Calculated properties

Nb2TaK3O9 in Cm, no. 8, substitutional nitrogen impurity at the oxygen site (NO) (site 6 of 6), 5.56% N doping | DFT (PBE) | total magnetic moment per cell 1 μ_B | maximum local spin moment 0.814 μ_B
AgLaO2 in P6_3/mmc, no. 194 | DFT (PBE) | computed energy band gap 2.88 eV
TaAsP in C2/m | MACE-MPA-0+D3(BJ) (machine-learned potential) | average volume per atom 16.6 Å^3/atom
SnHgSe3 in P3m1, no. 156, 2D sheet, 3L | PBEsol+D3 | D(E) averaged from about 0.2 eV below to about 0.2 eV above E_F 0.463 states/eV per atom